Crystal	System	Method	Bader charge of Lu (ground state) [e]
baddeleyite-type hafnium oxide	Zr replacing Hf adjacent to Lu replacing Hf, charge -1, atom: Lu with 7 O at 2.15 to 2.33 Å, part of the defect	r2SCAN	2.20